Calculated properties

Task: estimate the r2SCAN-D4//ωB97X-D3(BJ) result for the gas-phase protolysis AlH(CH3CH(CH3)O)(CH3) + H2 → AlH2(CH3CH(CH3)O) + CH4.
Answer: ΔH_rxn at 298 K -6.8 kJ mol⁻¹

Task: estimate the PW6B95-D3(BJ)//ωB97X-D3(BJ) result for the gas-phase ligand exchange Rh(hfac)(CO)2 + SiH3N(CH3)2 → Rh(N(CH3)2)(CO)2 + SiH3OC(CF3)(CHC(CF3)(O)) (hfac: hexafluoroacetylacetonate) (remark: not checked against measurements).
Answer: ΔH_rxn at 298 K 142.9 kJ mol⁻¹